{"formula": "a-InGaZnO₄ (low density, 4.75 g/cc)", "case": "In atom (bonded to 5 O; 3.73 Å from the defect) at interstitial H (charge -1; as H on metal; nearest metals Ga at 1.6 Å, In at 2.6 Å, Zn at 2.7 Å, In at 3.4 Å and Ga at 3.6 Å)", "xc": "HSE06 on r2SCAN geometries", "remark": "such values missed their lab check, which had only other elements; a learned potential made the glass; usually not the lowest form at this charge", "¹¹⁵In NQCC (C_Q) [MHz]": -171}